{"compound": "CoAg3", "space_group": "Pmm2", "method": "SCAN", "net moment [μB per atom]": 0.48}
{"compound": "KP2", "space_group": "No. 227", "method": "TPSS", "remark": "doubtful", "energy of formation [eV per atom]": 0.11}